Crystal & Symmetry & System & Functional & Remark & Result \\
\hline
amorphous WO3 with 4.1 OH per nm² (a model of tungsten's native oxide) & - & reaction [C4H12NSi]H* + Ru(EtCp)2 → [C4H12NSi]Ru(EtCp)* + EtCpH (Ru(EtCp)2 = bis(ethylcyclopentadienyl)ruthenium) at a full inhibitor layer of bis(dimethylamino)dimethylsilane (bound by SiMe2(NMe2)2 + 2 H* → SiC4H13N* + C2H7N; 2.0 per nm²), less one molecule per cell,, 1.46 nm² cell, gas at 10 Pa & transition-state theory on r2SCAN+rVV10 & not checked against measurements; one patch of a glass that a learned potential made; with estimated vibrations & log10(ν / s⁻¹) of the reaction out of the adsorbed state at 250 °C 13.2; common logarithm of the forward reaction rate coefficient (per second, from the adsorbed state) at 250 °C -19.6 \\
C–Cl pair (neutral atoms, isolated) & - & lowest electronic state found, relative to the separated-atom limit & scalar-relativistic PBE0 & not checked against measurements & pair potential V(r) at r = 0.35 Å 733.4 eV; pair potential V(r) at r = 0.4 Å 522.8 eV; pair potential V(r) at r = 0.45 Å 384.5 eV; pair potential V(r) at r = 0.5 Å 291.5 eV; pair potential V(r) at r = 0.6 Å 180.2 eV; pair potential V(r) at r = 0.7 Å 114.1 eV \\
wet-etch step in which aqueous F⁻ breaks the Si-Ge bond of the SiGe cluster model SiF3-GeH3 & - & 3 additional explicit water molecules, 1 M etchant, associative mechanism & ωB97M-V/C-PCM//B3LYP-D4 & this method missed its lab check; ωB97M-V's barriers for Ge and SiGe are far above those from measured etch rates & Gibbs energy of activation at 25 °C taken as the largest increase from the reactants or any preceding minimum 52.5 kJ/mol; log10 of the per-bond transition state theory rate in s⁻¹ at 25 °C in 1 M etchant 3.6 \\
monoclinic ZrO2 & - & beryllium replacing zirconium, charge -2, atom: O with 3 Zr at 2.06 to 2.15 Å, 2.4 Å from the defect & HSE06 ΔSCF on r2SCAN geometries & such values missed their lab check & oxygen 1s core-electron binding energy minus its value at the same site in the defect-free lattice -1.06 eV; O 1s core-level shift with respect to the site-averaged pristine bulk value -0.81 eV \\
electron-impact ion-pair formation from gas-phase RhCl(CO)3 giving Rh(CO)3⁺ and Cl⁻ & - & - & PBE0-D3(BJ)//ωB97X-D3(BJ) & not checked against measurements & thermochemical reaction threshold ΔE(0 K) 7.60 eV \\
P1 Ta1 & I4_1md, no. 109 & isolated [100] wire in vacuum, 1.2 nm in diameter,, 24 atoms/cell, cell formula Ta12P12, 300 K, I ∥ wire axis, site-projected within atomic spheres & r2SCAN meta-GGA & magnetic here, unlike the bulk, perhaps spuriously; functionals differ widely on its moments; not relaxed again in its lowest spin state; another spin state competes; the k-mesh may miscount a channel & relative contribution of under-coordinated atoms to the ballistic conductance 66.0 % \\
gas-phase oxidative addition Ru(cymene) + NH3 → RuH(cymene)(NH2) & - & cymene: p-cymene & transition-state theory with Eckart tunneling on ωB97M-V//ωB97X-D3(BJ) (ωB97X-V for some structures) & this method missed its lab check on rates; needs a change of spin, so may be far slower; may be far slower at low pressure & decadic logarithm of the infinite-pressure rate coefficient in cm³ s⁻¹ molecule⁻¹ for the triplet route at 100 °C -15.6; decadic logarithm of the infinite-pressure rate coefficient in cm³ s⁻¹ molecule⁻¹ for the triplet route at 200 °C -15.2; decadic logarithm of the infinite-pressure rate coefficient in cm³ s⁻¹ molecule⁻¹ for the triplet route at 300 °C -14.8; decadic logarithm of the infinite-pressure rate coefficient in cm³ s⁻¹ molecule⁻¹ for the triplet route at 400 °C -14.6 \\
crystalline HfF4 & C2/c & etch reaction HfF4(s) + 3 HCl(g) → HfFCl3(g) + 3 HF(g) & rev-vdW-DF2//r2SCAN+rVV10 & only r2SCAN+rVV10 has a lab check's verdict & overall energy of reaction per atom etched 2.61 eV \\